Simulation summary

At the B3LYP-D4/C-PCM with no outer waters level, the uncharged aqueous species [Ru(C2H3O2)2(OH)(H2O)3] (octahedral, doublet, ligand bound by 2 carboxyl O; ligand, in any protonation state: acetate) shows a highest harmonic frequency of 3793 cm^-1. According to B3LYP-D4/C-PCM with no outer waters, the uncharged aqueous species [Ce(C3H2O4)2(H2O)4] (square antiprismatic, singlet, ligand bound by 4 carboxyl O; ligand, in any protonation state: malonate) has a highest harmonic frequency of 3835 cm^-1. According to B3LYP-D4/C-PCM with no outer waters, aqueous [Mn(C2O4)(OH)(H2O)3]⁻ (octahedral, sextet, ligand bound by 2 carboxyl O; ligand, in any protonation state: oxalate) has a highest harmonic frequency of 3837 cm^-1. At the B3LYP-D4/C-PCM with no outer waters level, the [Hf(H3SiO4)2(H2O)6]2+ cation in aqueous media (dodecahedral, singlet, ligand bound by 2 O, protonated at O ×6; ligand, in any protonation state: silicate) shows a highest harmonic frequency of 3828 cm^-1.